DFT results

At the r2SCAN+rVV10 level, interstitial Li in ZnTe in F-43m shows a QTAIM charge of the Li atom with the defect in the +1 charge state of 0.89 e.
At the r2SCAN level, lithium incorporated on the tantalum sublattice in orthorhombic tritantalum pentanitride (Wyckoff position 4c, coordinated by 6 N at an average distance of 2.08 Å) shows a QTAIM charge of the Li atom with the defect in the +2 charge state of 0.88 e, a QTAIM charge of the Li atom with the defect in the +1 charge state of 0.89 e and a QTAIM charge of the Li atom with the defect in the -4 charge state of 0.90 e.
According to r2SCAN+rVV10, interstitial lithium in indium monoantimonide-I has a QTAIM charge of the Li atom with the defect in the +1 charge state of 0.88 e.
According to r2SCAN, lithium incorporated on the gallium sublattice in ordered Ga0.875Al0.125As in #216 (ordered alloy, 24g site, 4 As neighbours at a mean 2.46 Å) has a QTAIM charge of the Li atom with the defect in the -2 charge state of 0.84 e.